Computed values

| crystal | system | theory | remark | result |
|---|---|---|---|---|
| amorphous indium gallium zinc oxide with an atomic ratio of In:Ga:Zn = 2:1:1 | In atom (bonded to 5 O; 2.61 Å from the defect) at an O vacancy with one H 2.6 Å away (charge -1; as H on metal; the missing O was bonded to 3 In; the metals nearest to the vacant site are In at 1.7 Å, In at 1.8 Å, In at 2.3 Å, In at 3.1 Å and Ga at 3.4 Å) | LAK on r2SCAN geometries | such values missed their lab check, which had only other elements; a learned potential made the glass; it may ionize in a larger cell; metals trap two of the electrons, and in HSE06 such forms are almost never as stable as charge +1 | quadrupole coupling constant C_Q of ¹¹⁵In -242 MHz |
| alpha-cristobalite SiO₂ (101) surface carrying 4.9 × 10¹⁴ single silanols/cm² | band of the symmetric C-H stretch of CH3 bonded to N (one mode per cell) at the reacting site after the step O-HfCl3* + MeNH2 → O-HfCl2(NHMe)* + HCl (earlier: HfCl4 binds at O-H and loses Cl as HCl), lateral cell size 1.6 nm² | DFT-PBEsol | not checked against measurements; another conformer than in r2SCAN+rVV10; the product may have lower forms; rough, from few k-points | in-plane IR intensity per cell (x + y) 72 km/mol |